Computed values

- Pd2Pt7AuAg in #8, under biaxial strain of +0.5% in the (010) plane: r2SCAN meta-GGA volume per atom 15.6 Å^3/atom
- MgCd6Se5Te2 in #160: DFT (PBEsol) E_form -0.57 eV atom⁻¹
- Ti2Ni4CdGa in P4/mmm: PET-OMat-S (machine-learned potential) (remark: without LO-TO splitting) highest phonon wavenumber at q = 0 (without LO–TO splitting) 245 cm-1
- Cu2CdSiTe4 in Aem2: DFT (PBEsol) volume per atom 27.5 Å^3/atom
- Hf3Sn2 in #127: r2SCAN+SOC density of states within about 0.2 eV of the Fermi energy 0.647 states/eV per atom
- TaNbRh6 in #123: PET-OMAD-S (machine-learned potential) elastic stiffness constant C44 182.7 GPa, ν (Hill average) 0.259, polycrystalline longitudinal elastic wave velocity v_l 5.919 km/s, aggregate shear-wave velocity V_S 3.377 km/s, θ_D from elastic constants 461.4 K
- Ag2Se3 in #71: AM05 (remark: doubtful: it includes the strain energy of another functional's geometry) E_form 0.11 eV atom⁻¹
- Ti2Ta2Nb2C3 in #12, under biaxial strain of +0.75% in the (001) plane: SevenNet-0 (machine-learned potential) volume per atom 14.0 Å^3/atom
- NaSrRhF6 in #149, +2.4% equibiaxial strain in (0001), other strain components zero: DFT (PBEsol) calculated VBM–CBM gap 1.98 eV
- Co4Pt3Mn2 in #12: r2SCAN meta-GGA total magnetic moment per atom 1.81 μB/atom
- Cs4Ag4Tl4BiSb3 in #160: HSE06 hybrid DFT calculated min. direct gap 0.313 eV
- CeNi in #63: r2SCAN meta-GGA calculated VBM–CBM gap 0.00 eV; vs experiment: band gap 0 eV (a metal, no gap)